Simulation summary

FeMn3 in Immm
functional: r2SCAN, with independent particles
imaginary part of the film's refractive index at 193 nm: 2.00
n_film(193 nm): 1.04
thickness for OD 3 at 193 nm: 56 nm